Calculated properties

According to r2SCAN meta-GGA, the Co-Cl pair (Co on Cu's site and Cl on Cu's site) in Cu (Fm-3m) (108-site supercell, 3.60 Å apart, on lattice sites 3.57 Å apart, sharing 4 host neighbours) has a minimum Cl-Cu distance of 2.61 Å and a displacement of Cl from the ideal lattice site of 0.01 Å.